DFT results

Ba2 Ni1 Pd1 Sb2 (#187) | GAM | formation energy: -0.47 eV per atom
Se4 V1 Zn2 (#82) | r2SCAN meta-GGA | formation energy: -0.69 eV per atom
Cs1 O4 Os1 Rb1 (#82) | DFT (PBEsol) | formation energy: -1.37 eV per atom
C3 Cr1 Si1 Ti1 (#156) | RPA@PBEsol (remark: doubtful: it includes the strain energy of another functional's geometry) | formation energy: 0.13 eV per atom
Hf3 Pt1 Sb2 Zr3 (#189) | r2SCAN meta-GGA | formation energy: -0.81 eV per atom
Ca3 S4 Se1 Sr3 Te1 (#5) | PET-MAD-S 1.6 (machine-learned potential) | formation energy: -2.35 eV per atom
Al1 Ru7 (#225) | RPA@r²SCAN | formation energy: 0.03 eV per atom
Co2 Mo1 Y2 (#71) | r2SCAN meta-GGA | formation energy: -0.01 eV per atom
C4 Co1 Cs1 O4 (#82) | r2SCAN meta-GGA | formation energy: -0.93 eV per atom
CrTi2MoN4 (R3m) | DFT (PBEsol) | formation energy: -1.20 eV per atom
Ba2MgCd4Al3 (P-4m2) | HSE06 hybrid DFT (remark: doubtful: it includes the strain energy of another functional's geometry) | formation energy: -0.22 eV per atom
Ge2 Te7 Y2 (#12) | r²SCAN-L (remark: doubtful: it includes the strain energy of another functional's geometry) | formation energy: -0.53 eV per atom
Al1 Pd12 Ti1 V2 (#139) | r2SCAN meta-GGA (remark: doubtful: it includes the strain energy of another functional's geometry) | formation energy: -0.46 eV per atom
Mo1 Re1 Se2 Te2 (#187) | DFT-LDA (remark: doubtful: it includes the strain energy of another functional's geometry) | formation energy: -0.15 eV per atom
AgLiIn2Te4 (I-4) | DFT (PBEsol) | formation energy: -0.40 eV per atom
Cr1 In1 (#129) | DFT (PBEsol) (remark: not the ground state; doubtful) | formation energy: 0.31 eV per atom
In5 Pd2 Zr1 (#139) | PET-OMat-S (machine-learned potential) | formation energy: -0.37 eV per atom
C14H10N2 (#14) | rVV10 | formation energy: -0.07 eV per atom
Al3 In2 Sb7 Sc2 (#8) | PET-OMat-S (machine-learned potential) (remark: doubtful: it relaxed to a cell whose proportions differ from the given one's by over 8%) | formation energy: -0.15 eV per atom
Al6 Co8 In1 Si1 (#69) | optPBE-vdW (remark: doubtful: it includes the strain energy of another functional's geometry) | formation energy: -0.42 eV per atom
N2 Si2 Ti3 V1 (#164) | HSE06 hybrid DFT (remark: doubtful: it includes the strain energy of another functional's geometry) | formation energy: -1.18 eV per atom
Rh3Co4Pt (Pmm2) | mBEEF (remark: doubtful: it includes the strain energy of another functional's geometry) | formation energy: -0.04 eV per atom
Hg1 S1 (#160) | AM05 | formation energy: -0.14 eV per atom [experimental value: Hg1 S1 (cinnabar, P3121): formation enthalpy -13.9 kcal/mol (red form)]
Ge2 O6 Sn1 Ti1 (#225) | r2SCAN meta-GGA | formation energy: -1.62 eV per atom
HfCuSi (Pnma) | r2SCAN meta-GGA | formation energy: -0.64 eV per atom
Cs2 Pd1 Te2 (#71) | DFT (PBEsol) | formation energy: -0.82 eV per atom
Ba5 Cr2 O14 V3 (#1) | PBE+U | formation energy: -2.76 eV per atom
SrAgAs (P-6m2) | HSE06 hybrid DFT | formation energy: -0.84 eV per atom
Al2 O6 Sn1 Sr1 (#123) | rSCAN | formation energy: -2.57 eV per atom
Au2Al3Zn (Pn-3m) | HSE06 hybrid DFT | formation energy: -0.36 eV per atom
Hg2SSe (P3m1) | DFT-LDA (remark: doubtful: it includes the strain energy of another functional's geometry) | formation energy: -0.19 eV per atom
dehydroxylated pyrophyllite (Al2Si4O11) (P-1) | rev-vdW-DF2 | formation energy: -2.99 eV per atom